## Bi6 S2 Se1 Te6, two-dimensional structure
PET-MAD-S 1.6 (machine-learned potential) results
remark: doubtful: the cell and its end members may not have kept one structure
mixing enthalpy ΔH_mix with respect to Bi2Te2Se and Bi2Te2S in the same 2D structure: 1.964 meV atom⁻¹

## Bi6 S1 Se2 Te6, two-dimensional structure
DFT-PBEsol results
remark: doubtful: the cell and its end members may not have kept one structure
mixing enthalpy ΔH_mix with respect to Bi2Te2Se and Bi2Te2S in the same 2D structure: 2.300 meV atom⁻¹